Computed values

[r²SCAN with HSE06 band edges] zirconium silicate (ZrSiO4) in I41/amd, O-site Se (remark: an unsure finite-size correction; a charge may not be stable; the host's gap may be too narrow): E(6+/5+) - E_VBM = 0.98 eV, E_CBM - E(6+/5+) = 5.46 eV, E(5+/4+) - E_VBM = 1.15 eV, E_CBM - E(5+/4+) = 5.30 eV
[DD-r²SCAN] diamond cubic Si in Fd-3m, In on Si's site next to Pt on Si's site, in its lowest form at each charge: E(1+/0) - E_VBM = 0.41 eV, shift per unit pressure of the (+1/0) defect level measured from the valence band edge, ET − EV = 0 meV/GPa, d(EC − ET)/dp, +1/0 level = -17 meV/GPa
[r²SCAN with HSE06 band edges + a polaron self-interaction correction] ordered Ga0.25Al0.75P in P-43m, Al-site Ag, ordered alloy (remark: less sure for a partly filled d or f shell; may be too deep; a charge may not be stable): E(1-/2-) - E_VBM = 1.37 eV, E_CBM - E(1-/2-) = 0.94 eV
[DD-r²SCAN] m-hafnia, Hf-site Ca complexed with a H interstitial, total magnetic moment 1 μB for q = +2 and 0 μB for q = +1 (remark: the same atoms are lower as another defect; the host itself traps this carrier about as well): E(2+/1+) - E_VBM = 0.74 eV, E_CBM - E(2+/1+) = 5.84 eV
[DD-r²SCAN] α-quartz silica in P3221, Si-site Ga complexed with Si-site Zr, spin state with total moment 2 μB for defect charge +1 and 1 μB for defect charge 0, metastable form of the defect at charge +1 (remark: the same atoms are lower as another defect): E(1+/0) - E_VBM = 1.82 eV, E_CBM - E(1+/0) = 8.76 eV
[G0W0@r²SCAN + r²SCAN relaxation energies] zinc orthostannate (Zn2SnO4) in P4122, Mo interstitial (remark: a lower state may be missing; less sure for a partly filled d or f shell; an unsure finite-size correction; a charge may not be stable; the host's gap may be too narrow; not converged with the cell's size; not checked against measurements): E(6+/5+) - E_VBM = 1.05 eV
[r²SCAN+rVV10 on r²SCAN geometries] an extra Mg atom in borophosphosilicate glass with three B and two P to 14 Si, mean over cells' lowest sites (remark: not checked against measurements; the glass is a bond-switching model): E(2+/0) - E_VBM = 2.66 eV
[hybrid DFT (HSE06)] Al3N4Y in Cm, N-site Si, chemically ordered alloy, 2a site, 4 Al neighbors, mean bond length 2.02 Å (remark: a lower state may be missing; a charge may not be stable; the host's gap may be too narrow; not checked against measurements): E(4+/3+) - E_VBM = 1.62 eV, E_CBM - E(4+/3+) = 2.11 eV
[DD-r²SCAN] zinc-blende GaSb in F-43m, vacancy of Ga, in its lowest form at each charge (remark: the spin is unsure; not checked against measurements): E(1-/2-) - E_VBM = 0.25 eV, shift per unit pressure of the (-1/-2) defect level measured from the valence band edge, ET − EV = 3 meV/GPa, d(EC − ET)/dp, -1/-2 level = 142 meV/GPa
[hybrid DFT (HSE06)] CuAu-I ordered In0.5Ga0.5As in P-4m2, As-site S complexed with a missing In atom, ordered phase of the alloy, minimum-energy defect configuration at each q (remark: not checked against measurements): E(1-/2-) - E_VBM = 0.47 eV, shift per unit pressure of the (-1/-2) defect level measured from the valence band edge, ET − EV = 5 meV/GPa, d(EC − ET)/dp, -1/-2 level = 98 meV/GPa
[DFT (r2SCAN)] IGZO (InGaZnO4) in P2/m, Ga-site Sn complexed with a missing In atom, ordered-cation cell, In site, coordination number 6 (O), d_avg = 2.19 Å, M = 2 μB (q = 0), M = 1 μB (q = -1) (remark: one charge is never the lowest (negative U); the same atoms are lower as another defect; this method missed its lab check): E(0/1-) - E_VBM = 0.21 eV, E_CBM - E(0/1-) = 1.58 eV
[DD-RSH-CAM] magnesium aluminate spinel, Al-site Ta (remark: spin-orbit coupling matters here, and is left out; less sure for a partly filled d or f shell; the host's gap may be too wide): E(2+/1+) - E_VBM = 5.41 eV, E_CBM - E(2+/1+) = 3.82 eV, E(1+/0) - E_VBM = 6.57 eV, E_CBM - E(1+/0) = 2.67 eV, E(0/1-) - E_VBM = 7.62 eV, E_CBM - E(0/1-) = 1.61 eV
[DFT (r2SCAN)] diamond-cubic Ge in Fd-3m, As on Ge's site next to a vacancy of Ge, in its lowest form at each charge (remark: the spin is unsure): E(0/1-) - E_VBM = 0.05 eV, shift per unit pressure of the (0/-1) defect level measured from the valence band edge, ET − EV = 0 meV/GPa, d(EC − ET)/dp, 0/-1 level = 46 meV/GPa
[r²SCAN+rVV10 on r²SCAN geometries] an extra Ru atom in amorphous As2Se3, mean over cells' lowest sites (remark: not checked against measurements; a learned potential made the glass; the guest binds to a flaw of the glass in some cells): E(2+/1+) - E_VBM = 0.16 eV, E(1+/0) - E_VBM = 0.31 eV, E(0/1-) - E_VBM = 0.84 eV
[r²SCAN+rVV10 with HSE06 band edges] ordered AlSb0.75As0.25 in P-43m, Al-site P, ordered alloy (remark: spin-orbit coupling matters here, and is left out): E(1+/0) - E_VBM = 0.69 eV, E_CBM - E(1+/0) = 0.73 eV
[r²SCAN with HSE06 band edges] MgZnO2 in Pmc21, Nb on Mg's site, an ordered alloy (remark: less sure for a partly filled d or f shell; an unsure finite-size correction; the host's gap may be too narrow): E(3+/2+) - E_VBM = 2.52 eV, E_CBM - E(3+/2+) = 1.35 eV, E(2+/1+) - E_VBM = 3.64 eV, E_CBM - E(2+/1+) = 0.23 eV
[DD-PBE0 on r²SCAN geometries] isolated Sb atom dissolved in sp²-bonded a-BN, most stable site in each amorphous cell, cell-averaged (remark: not checked against measurements; the glass is a bond-switching model): E(3+/2+) - E_VBM = 0.72 eV
[G0W0@r²SCAN + r²SCAN+rVV10 relaxation energies] alpha-bismuth(III) selenide, Se-site Si, substitutional on Wyckoff letter c (multiplicity 6), bismuth coordination number 3, mean neighbour distance 2.85 Å (remark: spin-orbit coupling matters here, and is left out; a charge may not be stable; not converged with the cell's size; not checked against measurements): E(0/2-) - E_VBM = 0.73 eV
[hybrid DFT (HSE06)] corundum (aluminum oxide), Al-site Ca complexed with Al-site Ge, lowest-energy configuration for each charge state (remark: not checked against measurements): E(1+/0) - E_VBM = 0.70 eV, shift per unit pressure of the (+1/0) defect level measured from the valence band edge, ET − EV = -4 meV/GPa, d(EC − ET)/dp, +1/0 level = 56 meV/GPa
[hybrid DFT (HSE06)] wurtzite aluminum nitride in P63mc, Al-site Pd, total magnetic moment 2 μB for q = +1 and 3 μB for q = 0: E(1+/0) - E_VBM = 1.14 eV, E_CBM - E(1+/0) = 4.45 eV
[hybrid DFT (HSE06)] wurtzite gallium nitride, Ga-site B complexed with a Ga interstitial, lowest-energy configuration for each charge state (remark: not checked against measurements): E(1+/0) - E_VBM = 3.04 eV, shift per unit pressure of the (+1/0) defect level measured from the valence band edge, ET − EV = 10 meV/GPa, d(EC − ET)/dp, +1/0 level = 28 meV/GPa
[DD-r²SCAN] β-silicon nitride, N-site C complexed with a H interstitial, 3-fold Si-coordinated N site, mean distance 1.74 Å, total magnetic moment 1 μB for q = -1 and 0 μB for q = -2, metastable configuration for q = -1 (remark: one charge is never the lowest (negative U); the pair isn't bound at some charges): E(1-/2-) - E_VBM = 3.84 eV, E_CBM - E(1-/2-) = 3.11 eV
[r²SCAN+rVV10 with HSE06 band edges] Mg3CdTe4 in P-43m, interstitial Ti, an ordered alloy (remark: a lower state may be missing; spin-orbit coupling matters here, and is left out; less sure for a partly filled d or f shell; the host's gap may be too narrow): E(2+/1+) - E_VBM = 1.27 eV, E_CBM - E(2+/1+) = 1.48 eV, E(1+/0) - E_VBM = 2.73 eV, E_CBM - E(1+/0) = 0.02 eV
[DFT (r2SCAN)] rutile germania, Ge-site Al complexed with a missing O atom, lowest-energy configuration for each charge state (remark: its two charges lie on unlike sites or axes; not checked against measurements): E(1+/1-) - E_VBM = 1.96 eV, shift per unit pressure of the (+1/-1) defect level measured from the valence band edge, ET − EV = 3 meV/GPa, d(EC − ET)/dp, +1/-1 level = 49 meV/GPa